Calculated properties

Compound & Symmetry & Case & experiment & Method & Remark & Result \\
\hline
trigonal PbSi$_{2}$C$_{2}$Sn & P3m1 & at the lattice parameters of TiSi$_{2}$C$_{2}$Sn & - & DFT-PBE & - & density of electronic states g(E) within roughly 0.2 eV on either side of the Fermi level 0.268 states/eV per atom \\
hexagonal MoTaN$_{2}$ & P6$_{3}$/mmc & - & - & DFT-PBE & - & density of electronic states g(E) within roughly 0.2 eV on either side of the Fermi level 0.341 states/eV per atom \\
rhombohedral cadmium tin phosphide & R3m & - & - & PBE+D3(BJ) & - & density of electronic states g(E) within roughly 0.2 eV on either side of the Fermi level 0.125 states/eV per atom \\
calcite-type titanium borate & R$\bar{3}$c & - & - & AM05 & - & density of electronic states g(E) within roughly 0.2 eV on either side of the Fermi level 0.644 states/eV per atom; spin polarisation in the vicinity of the Fermi level 99.97 %; maximum site-projected spin moment 0.917 Bohr magnetons \\
tetragonal PdMn & P4/mmm & - & PdMn (CuAuI type, P4/mmm): ordered moment 4.4 μB (for Mn, 298 K, neutron diffraction) & revPBE & not the ground state & density of electronic states g(E) within roughly 0.2 eV on either side of the Fermi level 0.412 states/eV per atom; mean magnitude of the group velocity on the Fermi surface 5.698 10⁵ m/s; spin polarisation in the vicinity of the Fermi level -38.11 %; maximum site-projected spin moment 3.807 Bohr magnetons \\
trigonal AuBiPF & P3m1 & - & - & PBE+D3(BJ) & - & density of electronic states g(E) within roughly 0.2 eV on either side of the Fermi level 0.511 states/eV per atom; mean magnitude of the group velocity on the Fermi surface 5.294 10⁵ m/s \\
tetragonal RhCoAl$_{2}$ & P4/mmm & - & - & LAK & - & density of electronic states g(E) within roughly 0.2 eV on either side of the Fermi level 0.313 states/eV per atom; mean magnitude of the group velocity on the Fermi surface 3.741 10⁵ m/s \\
tetragonal CaPt$_{2}$P$_{2}$ & I4/mmm & - & - & DFT (LDA) & - & density of electronic states g(E) within roughly 0.2 eV on either side of the Fermi level 0.353 states/eV per atom \\
ZrReS4 & P-6m2 & - & - & DFT-PBE & - & density of electronic states g(E) within roughly 0.2 eV on either side of the Fermi level 0.570 states/eV per atom \\
cubic NbAu$_{7}$ & Im$\bar{3}$m & - & - & DFT-PBEsol & - & density of electronic states g(E) within roughly 0.2 eV on either side of the Fermi level 1.425 states/eV per atom \\
hexagonal TiMoN$_{2}$ & P$\bar{6}$m2 & biaxially strained by -1% in the (10$\bar{1}$0) plane & - & DFT-PBE & - & density of electronic states g(E) within roughly 0.2 eV on either side of the Fermi level 0.358 states/eV per atom; mean magnitude of the group velocity on the Fermi surface 2.083 10⁵ m/s; ΔE vs. the undeformed cell 4.409 meV atom⁻¹; mean in-plane stress (negative in compression) -7.055 GPa \\
trigonal In$_{3}$NPAs & P3m1 & - & - & DFT-r2SCAN & - & density of electronic states g(E) within roughly 0.2 eV on either side of the Fermi level 0.093 states/eV per atom \\